DFT results

[HSE06-D3(BJ)//r2SCAN+rVV10] H-saturated Si(001)-(2×1) surface, neutral Bi atom on Si's site, simulation box cross-sectional area: 2.36 nm2 (remark: r2SCAN+rVV10 missed its lab check; its electronic state is in doubt): segregation energy from the ninth atomic layer to the top atomic layer, with that site's H gone to the gas as ½ H2 (negative if favourable) = -1.66 eV